Simulation summary

Formula & Symmetry & Case & Method & Remark & Magnetic moment [μB/atom] \\
\hline
NaNpCO$_{5}$ & #31 & (100) face, 4.9 Å film & PBEsol+U+D3(BJ) & - & 0.25 \\
MnBiS$_{2}$Cl & #62 & - & LDA & not the ground state & 1.00 \\
RhCo & I41/amd & (110) surface, 5.1 Å film & GGA-PBEsol & - & 1.32 \\
TiMn$_{2}$Al & #225 & (110) face, 4.2 Å film & PBEsol+SOC & doubtful & 0.99 \\
Mn$_{2}$Zr$_{2}$CGe$_{2}$ & #139 & (100) face, 3.8 Å film & r²SCAN & - & 1.17 \\
FeCoNi$_{2}$ & #164 & (11$\bar{2}$0) face, 6.2 Å film & optB88-vdW & - & 1.46 \\
β-bismuth ferrite & #62 & (100) face, 8.3 Å film & GGA-PBEsol & not the ground state & 0.72 \\
MgCoO3 & R-3 & (0001) surface, 4.5 Å film & r²SCAN & - & 0.20 \\
Hf$_{2}$CrIr & #123 & - & GGA-PBEsol & - & 0.21 \\
U2Ir2In & P4/mbm & - & rVV10 & - & 0.60 \\
ThCo$_{2}$P$_{2}$ & #129 & - & LDA & - & 0.11 \\
Al2MnO8W & Cmmm & - & TASK & - & 0.25 \\
AgSnCrSe$_{3}$ & #63 & - & HSEsol & - & 0.50 \\
Tl$_{2}$MnSnCl$_{6}$ & #148 & (10$\bar{1}$0) face, 8.6 Å film & r²SCAN & not the ground state & 0.50 \\
Fe$_{5}$NiIr$_{5}$Ga & #1 & - & HSE06 & not the ground state & 1.71 \\
UAu2Al2 & Cmme & (110) surface, 4.3 Å film & MS0 & not the ground state & 0.69 \\